The (110) facet of anatase (titanium(IV) oxide) (film thickness 6.6 Å) was studied in r2SCAN+rVV10, where its ionization energy equals 6.76 eV. In experiments on TiO2 (anatase, I41/amd), the ionisation energy is 7.3 eV (valence band maximum relative to vacuum). Within GGA-PBEsol, the (100) facet of lithium vanadium aluminum oxide Li2VAlO4 (Pmmn, orthorhombic) (film thickness 8.1 Å) is found to have an ionization energy of 2.54 eV. Within PBE+D3(BJ), an atomically thin sheet of In3GaTe2Se2 (Cm, monoclinic) (1 layer thick) (remark: doubtful) is found to have an ionization energy of 5.53 eV. An atomically thin sheet of Bi2Sb2SeTe5 was studied in PBEsol+D3(BJ), where its ionization energy equals 5.15 eV.